Calculated properties

Task: estimate the r2SCAN+rVV10 result for a (203̄) slab of LaO (lanthanum oxide) (#8).
Answer: E_surf 1.1 J m-2

Q: What does r2SCAN give for CuAl₃PN₅(051) (#20)?
A: The E_surf is 2.5 J m-2.

Task: estimate the r2SCAN+rVV10 result for the (100) surface of YAl3C3 (Pnma) (remark: may be polar).
Answer: E_surf 2.2 J m-2

Task: estimate the r2SCAN+U+rVV10 result for monoclinic CuO(111̄).
Answer: E_surf 1.4 J m-2

Q: What does r2SCAN give for a (221) slab of Sc₅Ta₂N₈ (scandium tantalum nitride) (#12)?
A: The E_surf is 1.3 J m-2.

Q: What does r2SCAN give for ZrGeO₄(310) (#141)?
A: The E_surf is 1.2 J m-2.

Q: What does r2SCAN+rVV10 give for a (010) slab of BeF₂ (beryllium fluoride) (#8)?
A: The E_surf is 0.8 J m-2.

Q: What does r2SCAN give for intermetallic Eu₂Pd₃Ag₁₄(101̄0) (#166)?
A: The E_surf is 1.0 J m-2.

Q: What does r2SCAN+rVV10 give for Ag₂CdSnSe₂S₂(230) (#7) (remark: perhaps lowered by a distortion)?
A: The E_surf is 0.4 J m-2.

Q: What does r2SCAN+rVV10 give for NaSbTe₂(101̄0) (#164)?
A: The E_surf is 0.4 J m-2.

Q: What does r2SCAN+rVV10 give for a (101̄0) slab of BiAlTe₂ (bismuth aluminum telluride) (#164) (remark: perhaps lowered by a distortion)?
A: The E_surf is 0.2 J m-2.

Q: What does r2SCAN give for Na₁₄Cd₃Sb₄O₂₀(11̄0) (#1)?
A: The E_surf is 0.7 J m-2.